- MgGa (Pmma): r2SCAN Ga 4s PDOS at E_F (states/eV/Ga atom) 0.10, Ga 4p PDOS at E_F (states/eV/Ga atom) 0.38